Simulation summary

CHGNet 0.3.0 (machine-learned potential) predicts that Pb3SeTe2 in P-3m1 has a volume of 33.7 Å3/atom.
PET-MAD-S 1.6 (machine-learned potential) predicts that LiSbS2 in R-3m (lattice parameters set to LiSbSe2 values) has a lowest zone-center optical phonon frequency (negative if imaginary) of -129.3 cm-1.
PBEsol gives BaPbZr2O6 in P4/mmm (-4.5% strain applied along the [110] axis) (remark: doubtful) a hole effective mass (harmonic mean over directions) of 1.429 m_0.
HSE06@PBE gives MoSeTe in Amm2 a computed band gap Eg of 1.09 eV.